Calculated properties

Crystal & Case & Method & Remark & ⁶⁹Ga quadrupole coupling constant [MHz] & Voronoi spin population of the atom [electrons] \\
\hline
GaN & complex of substitutional B on the Ga site and substitutional F on the N site, charge +1, spin 1/2, about C1 symmetry, nucleus: Ga with 3 N at 1.91 to 1.92 Å and 1 F at 1.97 Å, 3.33 Å from the atom with the most spin & DD-PBE0 on HSE06 geometries & this charge is never the stable one & 59.6 & 0.046 \\